{"formula": "hexagonal manganese gallium arsenide (Mn10Ga3As3)", "sg": "P-62m", "xc": "DFT-PBE", "net moment [μB per atom]": 1.7}
{"formula": "rhombohedral bismuth ferrite", "sg": "R3c", "case": "+0.5% (0001) biaxial strain", "xc": "revTPSS", "remark": "not the ground state", "net moment [μB per atom]": 0.7, "experimental value": "BiFeO3 (perovskite): saturation moment per atom 0.01 μB (in a saturating field, 5 K, weak ferromagnetism of canted antiferromagnet, epitaxial film, SQUID magnetometry)"}
{"formula": "orthorhombic Mn-Fe-Pt-Ni compound MnFePtNi", "sg": "Pmmm", "case": "uniaxially strained by +3% along [100], zero transverse strain", "xc": "DFT-PBE", "net moment [μB per atom]": 1.8}
{"formula": "rhombohedral cobalt aluminum chromium oxide (CoAl2CrO6)", "sg": "R3", "xc": "DFT-r2SCAN", "net moment [μB per atom]": 0.3}
{"formula": "CrAsSe4", "case": "nanosheet, both in-plane lattice constants changed by +1.5%", "xc": "DFT-PBEsol", "net moment [μB per atom]": 0.3}
{"formula": "tetragonal lithium vanadium fluoride (LiVF4)", "sg": "I4_1md", "case": "(100) biaxial strain, ε∥ = +3.6%, ε⊥ = 0", "xc": "DFT-PBEsol", "net moment [μB per atom]": 0.3}
{"formula": "LaAgV2O6", "sg": "P4/mmm", "case": "at 8 GPa", "xc": "DFT-PBEsol", "net moment [μB per atom]": 0.1}
{"formula": "CeC3O6H3", "sg": "R3m", "case": "-2% biaxial strain in the (0001) plane", "xc": "DFT-PBEsol", "net moment [μB per atom]": 0.1}
{"formula": "rhombohedral bismuth ruthenium iron oxide (BiRuFe2O6)", "sg": "R3", "xc": "DFT-PBE", "net moment [μB per atom]": 0.1}
{"formula": "triclinic lanthanum titanium vanadium oxide (La4TiV2O12)", "sg": "P1", "xc": "DFT-r2SCAN", "net moment [μB per atom]": 0.0}
{"formula": "rhombohedral Eu-Nb-W-Sn compound EuNb3W3Sn5", "sg": "R-3m", "xc": "PBE+U", "net moment [μB per atom]": 0.6}
{"formula": "tetragonal barium manganese arsenide", "sg": "I4/mmm", "case": "+3% (110) biaxial strain", "xc": "DFT (LDA)", "net moment [μB per atom]": 0.0}